Zr7Co2Au2 (Imm2)
functional: r2SCAN
electrons per atom (filled shells, Zr 4d): 3.1
band centre from the Fermi level (filled shells, Zr 4d): -1.74 eV
electrons per atom (filled shells, Co 3d): 7.9
band centre from the Fermi level (filled shells, Co 3d): -2.13 eV
electrons per atom (filled shells, Au 5d): 9.5
band centre from the Fermi level (filled shells, Au 5d): -5.42 eV

RbLiHg2F8 (P-1)
functional: r2SCAN
mean electron mass: 20.00 electron masses

CaYPd6 (P4/mmm)
functional: r2SCAN
bulk modulus: 120 GPa

Ba6NiPtAu2 (R3)
functional: r2SCAN
states at the Fermi level per eV per atom of its element (Ba 5d): 0.47
states at the Fermi level per eV per atom of its element (Ni 3d): 0.15
states at the Fermi level per eV per atom of its element (Pt 5d): 0.051
states at the Fermi level per eV per atom of its element (Au 5d): 0.015

MnCrVS4 (Cm)
functional: r2SCAN
net moment: 0.00 μB per atom

double perovskite Sr2LuRuO6
functional: r2SCAN
mean Bader charge (Sr): 1.62 e
mean Bader charge (Lu): 2.16 e
mean Bader charge (Ru): 2.15 e
mean Bader charge (O): -1.26 e

LaMgCu (Pmma)
functional: r2SCAN
nearest neighbours (Cu–Cu): 2.61 Å
nearest neighbours (Mg–Cu): 2.72 Å
nearest neighbours (La–Cu): 3.04 Å

monoclinic CsFeUN3 (P21/m)
functional: r2SCAN
electron density of states mass: 10 m_e
effective density of conduction states at 300 K: 8e+20 per cm³
distance to the next conduction band of its spin: 0.01 eV
hole mass: 1.8 m_e
hole density of states mass: 6.4 m_e
effective density of valence states at 300 K: 4.1e+20 per cm³

cubic Cs2PbZnBr6 (Fm-3m)
functional: r²SCAN+rVV10
nearest neighbours (Zn–Br): 2.60 Å
nearest neighbours (Pb–Br): 2.95 Å
nearest neighbours (Cs–Br): 3.93 Å

monoclinic SrCa2VF8 (P2/m)
functional: r²SCAN+U
energy above hull: 63 meV/atom
density: 3.75 g/cm³

trigonal strontium digermanide
functional: r2SCAN
interband ε2 (0.5 eV): 6.2
interband ε2 (0.75 eV): 8.4
interband ε2 (1 eV): 8.8
interband ε2 (1.25 eV): 8.1
interband ε2 (1.5 eV): 8.2
interband ε2 (2 eV): 18

Y2AgIn3 (Fmmm)
functional: r2SCAN
net moment: 0.07 μB per atom

orthorhombic WCr3B2 (Fmm2)
functional: r2SCAN
mean Bader basin volume (W): 14.2 Å³
mean Bader basin volume (Cr): 9.7 Å³
mean Bader basin volume (B): 9.0 Å³

monoclinic C6H4Cl3CsN2O3 (P21/m)
functional: r²SCAN+rVV10
density: 2.47 g/cm³

monoclinic CaPr2B10O19 (C2)
functional: r2SCAN
mean Bader basin volume (Ca): 11.8 Å³
mean Bader basin volume (Pr): 16.8 Å³
mean Bader basin volume (B): 1.3 Å³
mean Bader basin volume (O): 13.9 Å³

tetragonal TiNbMnFe (P4mm)
functional: r2SCAN
interband ε2 (3 eV): 28
interband ε2 (5 eV): 14

orthorhombic Pd5AuP2 (Immm)
functional: r2SCAN
absorption of a small sphere in water (400 to 700 nm): 22 μm²/μm³
absorption of a small sphere in water (700 to 1350 nm): 4.8 μm²/μm³

Zn2InGa9 (I41/amd)
functional: r2SCAN
mean Bader basin volume (Zn): 16.2 Å³
mean Bader basin volume (In): 25.3 Å³
mean Bader basin volume (Ga): 18.5 Å³

FeNi3 (P4/mmm)
functional: r2SCAN
field gradient Vzz (Fe): 2.81 ×10²¹ V/m²
field gradient's asymmetry (Fe): 0.00

trigonal TiV8W3 (P3m1)
functional: r2SCAN
absorption of a small sphere in water (400 to 700 nm): 9.1 μm²/μm³
absorption of a small sphere in water (700 to 1350 nm): 2.8 μm²/μm³

Cr2Ni5Ir (Pbam)
functional: r2SCAN
magnetisation: 0.43 T
spin polarisation at Fermi level: 79 %

Bi2S3 (C2/m)
functional: r²SCAN+rVV10
hole mass (at 4° from a): 1.2 m_e
hole mass (along b): 1.6 m_e
hole mass (at 4° from the normal to the ab plane): 1.6 m_e

orthorhombic Sr3Zn9Al2 (Immm)
functional: r2SCAN
resistivity times mean free path along worst axis: 29.7 ×10⁻¹⁶ Ω m²

monoclinic AgCrTe4 (P2/m)
functional: r²SCAN+rVV10
mean Bader charge (Ag): 0.10 e
mean Bader charge (Cr): 0.98 e
mean Bader charge (Te): -0.27 e